Simulation summary

clean (0001) surface of β-Si3N4, surface Si atom (bonded to 3 N, and to C of the adsorbate; 0.2 Å below the adsorbate-free surface's top heavy atom; one of 2 alike) beside reacted MgCp2 (split into C5H5Mg (on N and Si) and C5H5 (on Si)), adsorption density 0.67 nm⁻² | PBEsol ΔSCF on r2SCAN+rVV10 geometries (remark: its lab check passed, but had no case like this; the surface is metastable, as it has a lower form; other products may be lower) | Si 2p3/2 binding energy (referenced to the vacuum level of the adsorbate-free surface, calibrated to one measured line): 106.64 eV | XPS chemical shift of Si 2p3/2 from the substrate component: -0.08 eV